crystal & symmetry & case & method & remark & result \\
\hline
single gas-phase pair of neutral F and Ir atoms & - & lowest state found, E(AB) − E(A) − E(B) & scalar-relativistic CCSD(T) & not checked against measurements; lacks spin-orbit coupling, which matters here & interaction energy (0.8 Å apart) 175.0 eV; interaction energy (0.9 Å apart) 103.4 eV; interaction energy (1 Å apart) 60.95 eV; interaction energy (1.1 Å apart) 34.59 eV; interaction energy (1.2 Å apart) 18.19 eV; interaction energy (1.3 Å apart) 8.201 eV \\
3C-CSi & F-43m & Co at the C position (Co_C), 1E20 defects/cm3 of charge +1, Co shifted off its lattice site (interstitial-like, adjacent vacancy), phonon scattering by carriers not included & r2SCAN + T-matrix and Boltzmann transport & this method missed its lab check on dopants that give free carriers; the defect's scattering is probably a little low; may not be converged in the phonon mesh & lattice thermal conductivity at 300 K (free paths limited by boundaries to 20 nm) 26.7 W/(m K); lattice thermal conductivity at 300 K (free paths limited by boundaries to 100 nm) 52.0 W/(m K); lattice thermal conductivity at 300 K (free paths limited by boundaries to 1000 nm) 78.8 W/(m K) \\